HSE06 ΔSCF on r2SCAN geometries run on amorphous Ga-Zn oxide (Ga:Zn = 1:2), Zn atom (neighbours O at 1.99, 1.99, 2.01, 2.02 and 2.32 Å; nearest metal Zn at 3.02 Å; 2.21 Å from the defect) at interstitial H (charge +1; as a hydroxyl; nearest metals Zn at 2.2 Å, Ga at 2.5 Å, Zn at 2.5 Å, Zn at 2.9 Å and Ga at 3.0 Å) (remark: not checked against measurements; a learned potential made the glass; without the cell's charged background, about 0.2 eV higher per unit of positive charge) finished: Zn 2p XPS binding energy shift vs. the mean over Zn atoms in the defect-free film = 0.10 eV